Ba$_{0.625}$Sr$_{0.375}$Gd$_{2}$O$_{4}$ (Pnma, #62), substitutionally disordered alloy by r²SCAN -> mean magnitude of m$_{s}$(Gd) inside atomic spheres 6.84 Bohr magnetons
Ba$_{3}$IrO$_{6}$Sr(02$\bar{2}$1) surface (R$\bar{3}$c, #167), O termination above BaSrO (out of BaSrO$_{2}$) and O, from the bulk band edges by r²SCAN -> electron affinity (EA) 2.28 eV